Computed values

With r2SCAN with HSE06 band edges, we obtain for crystalline W₃AlC₄ on top of a-HfSiO₄, interfacial oxygen 4.5 nm⁻² (remark: a learned potential made the glass; doubtful) a hole barrier of 4.201 eV. Calculations on crystalline TiW on top of a-HfO₂ with r2SCAN with HSE06 band edges (remark: a learned potential made the glass; doubtful) yield a hole barrier of 4.208 eV.